- bromellite (beryllia), substitutional lead on the beryllium site: HSE PL FWHM (300 K, electron capture, initial charge +1) 0.83 eV
- H-terminated 2×1 surface of 3C-SiC(001), reaction NH3(g) + H* → NH2* + H2(g) (exchange with a surface group; the two bonds swap partners) at a surface Si atom, lateral cell area of 1.52 nm²: RPBE//r2SCAN+rVV10 (remark: not checked against measurements) surface reaction barrier from the adsorbed reactant, E_act 1.75 eV, ETS relative to separated reactants 1.85 eV, reverse activation energy from the adsorbed products 1.84 eV, max(Ej − Ei) over all states i and later states j of the reaction path, including the desorbed state 1.85 eV
- bare Rh(111), band of the skeletal bend at N bonded to two C and two Rh (mixed with the rock of CH3 bonded to N; symmetric Rh-N stretch of N bonded to two C and two Rh; one mode per cell) at the reacting site after the step SiMe3(NMe2) → SiMe3* + NMe2*, 1.0 nm² cell: rev-vdW-DF2 (remark: not checked against measurements; the product may have lower forms) per-cell infrared absorption intensity for light polarized normal to the surface 0.0 km/mol
- Si(110) surface with each topmost Si atom bonded to one H atom, etch step (*Si)(*SiH)2Si• + C2F6(g) → (*Si)(*SiH)2SiF + CF3(CF2)(g) (the dangling bond taking F from C2F6), 1.25 nm² slab model: r2SCAN+rVV10 Si-F distance at the transition state (a bond that the reaction forms) 2.08 Å, fluorine–carbon separation in the transition state for the bond that breaks 1.69 Å, transition-state imaginary frequency ν‡ (lower limit) 688 cm-1
- two-layer SnSSe on SnSe2 heterostructure in the AbC AcB stacking, with Se-Sn-S sequence from the bottom in the top layer, stacking listed bottom to top, anions in uppercase, layers strained to a common in-plane lattice constant: rev-vdW-DF2 (remark: not checked against measurements; sensitive to the choice of valence shells) d_int (distance between the layers' facing atomic planes) 2.930 Å
- Al(N(CH3)2)(dmap) adsorbed on Al-terminated NiAl(100), dmap: 1-dimethylamino-2-propoxide: rev-vdW-DF2 maximum Al–N bond distance in the adsorbate 2.09 Å, maximum C–N bond distance in the adsorbate 1.49 Å
- a shorted capacitor of wurtzite AlN (0001) on Pt(111) and under Ti-ended TiN(111), 8 cation planes thick, fcc Pt and rock-salt TiN strained to fit the film, abrupt single-domain model, polarized toward the top interface, planes counted from the interface that the polarization points away from: r2SCAN+rVV10 (remark: not checked against measurements; an electrode reconstructed) DOS at the Fermi level in cation layer 1 0.0063 per eV per cation, DOS at the Fermi level in cation layer 2 0.0010 per eV per cation, DOS at the Fermi level in cation layer 3 0.00011 per eV per cation, DOS at the Fermi level in cation layer 4 1.4e-05 per eV per cation, DOS at the Fermi level in cation layer 5 1.7e-05 per eV per cation, DOS at the Fermi level in cation layer 6 0.00011 per eV per cation
- single In adatom on the Pt(111) surface: transition-state theory on PBEsol with r2SCAN+rVV10's prefactor (remark: the same calculation in r2SCAN+rVV10 missed its lab check on barriers; only a scale, as the barrier is under 3 kT) single-path hopping rate in the most favourable direction at 250 °C 1.4e+11 s⁻¹, single-path hopping rate in the most favourable direction at 400 °C 2.4e+11 s⁻¹
- pristine GaSb(110), etch step CH3Cl(g) → CH3 (on 1 Sb) + Cl (on 1 Ga) (CH3Cl breaking its C-Cl bond), 1.58 nm² slab model: RPBE//r2SCAN+rVV10 (remark: not checked against measurements) E(TS) − E(adsorbed reactants) 0.69 eV, TS energy relative to isolated reactants 0.80 eV, reverse barrier height 1.51 eV, overall reaction barrier, taken as the greatest climb from any state to one after it 0.80 eV
- germanium (Ge), vacancy-gallium pair (V_Ge–Ga_Ge), at the measured lattice, charge 0, spin 1/2, about Cs symmetry, nucleus: Ge with 4 Ge at 2.45 to 2.46 Å, 4.15 Å from the atom with the most spin, mean of 2 alike: r2SCAN on HSE06 geometries (remark: sensitive to the k-mesh) local spin population from Voronoi analysis 0.034 electrons
- gaseous ZnCl(dmp), name: chloro(3-dimethylaminopropyl)zinc: G0W0@ωB97X-D3(BJ)//ωB97X-D3(BJ) EB of occupied level 1 (numbered from the HOMO, degenerate levels grouped) 8.9 eV
- hydroxylated α-cristobalite SiO2(101) (single silanols, 4.9 OH/nm²), band of the symmetric Ge-O stretch of OH bonded to Ge (one mode per cell) at the reacting site before the step Ge-O-H* + HfCl4 → Ge-O-HfCl3* + HCl (earlier: GeCl4 binds at O-H and loses Cl as HCl, then H2O replaces the grafted group's Cl with OH, releasing HCl (three times)), A_cell = 1.6 nm²: GGA-PBEsol (remark: such values missed their lab check in r2SCAN+rVV10; less sure, as it couples to atoms that were held) ω_harm 686 cm-1
- WF6 adsorbed on hydroxylated α-Al2O3(0001), with 5.1 terminal OH and 5.1 bridging OH per nm², coverage 0.73 per nm², reacted: WOF6 (with O from the surface, on Al): ωB97M-V//r2SCAN+rVV10 (remark: not checked against measurements; other products may be lower) reactive adsorption energy from the gas (negative if exothermic) -1.50 eV
- gaseous Fe(acac), name: (acetylacetonato)iron: binary-encounter-Bethe (BEB) theory on G0W0 levels//ωB97X-D3(BJ) (remark: not checked against measurements; a ground state's spin is unsure) peak total electron-impact ionisation cross-section 19.3 Å², electron energy at which the ionization cross section peaks 82 eV
- gaseous LaCp2(SiH3), name: bis(cyclopentadienyl)(silyl)lanthanum: r2SCAN-D4//ωB97X-D3(BJ) (remark: not checked against measurements) vertical ionization potential 7.14 eV, ionization energy (adiabatic, cation rearranged) 6.60 eV, vertical electron affinity 0.70 eV, electron affinity (adiabatic) 0.86 eV, VDE of the anion 0.82 eV
- AlN (0001) face with adsorbed fluorine (F/top-layer Al atomic ratio = 0.75), surface Al atom (bonded to F and 2 N, and to F of the adsorbate; 1.8 Å below the adsorbate-free surface's top heavy atom) beside reacted CF2 (split into C (on Al and N) and 2 × F (on Al)), surface coverage 1.00 nm⁻²: HSE06 ΔSCF on r2SCAN+rVV10 geometries (remark: its lab check passed, but had no case like this; the slab has an unscreened polarization field; the slab's own field lowers the top's lines by roughly 0.55 eV against the substrate's; other products may be lower) Al 2p3/2 binding energy shift relative to the substrate peak 0.79 eV
- Al3Ni2 in #164, vacancy-assisted iridium migration, substituting for Ni, as a complex with a vacant Ni site: PBEsol on r2SCAN geometries (remark: the same calculation in r2SCAN missed its lab check) extrinsic diffusion activation energy (fixed vacancy concentration) 2.97 eV
- reaction Co(tmeda)Cl2* → CoCl2* + tmeda* on Si-terminated CoSi2(111) precovered with 5.4 CH3 per nm², 1.49 nm² cell, tmeda: tetramethylethylenediamine: RPBE//rev-vdW-DF2 (remark: the surface itself rearranges; DFT didn't follow the whole path) ETS − EIS, with the adsorbed reactant as initial state 1.14 eV, ETS(covered) − ETS(clean), both relative to the gas phase 1.05 eV
- substitutional Y on the Ta site in amorphous Ru37Ta37N26, arithmetic mean over sites: PBEsol on r2SCAN geometries (remark: not checked against measurements; a learned potential made the glass; only 2 sites gave a value) substitutional energy with respect to bulk yttrium and bulk tantalum -0.02 eV
- gallium(III) arsenide (GaAs), carbon interstitial, energetically preferred configuration in each charge state: DD-r2SCAN (remark: the spin is unsure) trap level Et − Ev (+1/0) 0.43 eV, dε(+1/0)/dP, referenced to the VBM -4 meV/GPa, linear pressure coefficient of E_CBM − ε(+1/0) 118 meV/GPa
- interstitial hydrogen close to the interface of o-HfO2(100) with amorphous Al2O3, 3.6 Å from interface 1 in a-Al2O3, bonded to 1 O for q = +1 and to 2 Al for q = -1: HSE (remark: one site in one model) total spin magnetic moment (q = +1) 0.00 μ_B, nearest-neighbour distance of the H atom (H–O), q = +1 0.986 Å, net atomic charge on the H atom from IAO population analysis, charge state +1 0.39 e
- gas-phase dissociation Co(CO)2(NO)(NMe3) → Co(CO)2(NMe3) + NO: r2SCAN-D4//ωB97X-D3(BJ) (remark: not checked against measurements) dissociation energy at 0 K 2.60 eV
- substitutional Si on the Ru site in amorphous Ru50Zr50, arithmetic mean over sites: RPBE on r2SCAN geometries (remark: not checked against measurements; a learned potential made the glass; sites were chosen for an easy hop of the host's atom) energy gained on bringing a Ru vacancy from far away to a neighbouring site -0.01 eV, migration barrier into a neighboring Ru vacancy 1.35 eV
- reaction NiCp(NO)* + H* → Ni(NO)* + CpH* on Ni/Si-terminated NiSi(010) (axes b < a < c): rev-vdW-DF2 (remark: this method missed its lab check; the path may rise further; only an estimate, as no saddle converged) activation energy Ea (reference: reactants adsorbed separately) 1.42 eV
- CH3CHC adsorbed on Al/Cu-terminated η2-CuAl (001) (b < c < a axis convention): r2SCAN+rVV10//rev-vdW-DF2 (remark: the same calculation in rev-vdW-DF2 missed its lab check) E_form using CH4 gas and H2 gas as references 3.79 eV
- h-boron nitride, oxygen-aluminum pair (O_N–Al_B), at the measured lattice, charge +1, atom: Al with 3 N at 1.74 to 2.01 Å and 1 O at 1.79 Å, part of the defect: r²SCAN ground-state q_Bader(Al) 2.42 e
- the gas-phase dissociative electron attachment e⁻ + CoCp(CO)(OH2) → Co(CO)(OH2)⁻ + Cp: B2GP-PLYP-D3(BJ)//ωB97X-D3(BJ) (remark: not checked against measurements; a ground state's spin is unsure; spin-contaminated) thermochemical reaction threshold ΔE(0 K) 2.26 eV
- single In adatom on the Au(100) surface: RPBE (remark: the same calculation in r2SCAN+rVV10 missed its lab check on metal adatoms) atomic adsorption energy with respect to the isolated atom (negative means binding) -2.619 eV
- amorphous InZnO_x (In/Zn = 1/1), O atom (bonded to 4 In; 2.85 Å from the defect) at an O vacancy (charge 0; the missing O was bonded to 3 In and 1 Zn; nearest metals Zn at 1.6 Å, In at 2.0 Å, In at 2.0 Å, In at 2.9 Å and In at 3.1 Å): r²SCAN (remark: such values missed their lab check; a learned potential made the glass) oxygen-17 quadrupolar coupling C_Q 1.70 MHz, quadrupole asymmetry parameter η 0.83
- CoAl(110) slab with one Ir atom substituted at the Al site 4.1 Å below its Al/Co-terminated surface: rev-vdW-DF2 (remark: this method missed its lab check on pure metals) Ir_Al defect formation energy with chemical potentials from solid Ir and solid Al 2.29 eV
- amorphous InGaZnO_x (In/Ga/Zn molar ratio 1/3/6), Zn atom (bonded to 4 O; 3.71 Å from the defect) at an O vacancy holding one H (charge -1; as H on metal; the missing O was bonded to 1 In, 1 Ga and 2 Zn; nearest metals Zn at 1.6 Å, Zn at 1.8 Å, Ga at 2.2 Å, In at 2.3 Å and Zn at 2.6 Å): r²SCAN (remark: not checked against measurements; a learned potential made the glass; it may ionize in a larger cell; metals trap two of the electrons, and in HSE06 such forms are almost never as stable as charge +1; without the cell's charged background, about 0.2 eV higher per unit of positive charge; with the core hole its sign may differ) initial-state chemical shift of the Zn 1s binding energy from its mean in the defect-free film -0.11 eV, defect-induced initial-state shift in the Zn 1s binding energy of the same atom -0.09 eV
- CH3CH(CH3)OH(ad) → CH3C(CH3)OH(ad) + H(ad) on Cp/Ru(0001) (Cp precoverage 1.9 × 10¹⁴ cm⁻²), lateral cell area: 1.59 nm²: optB88-vdW//rev-vdW-DF2 (remark: the same calculation in rev-vdW-DF2 missed its lab check on clean surfaces' barriers; any barrier to entering the layer is left out) apparent activation energy relative to the gas-phase reactant 0.26 eV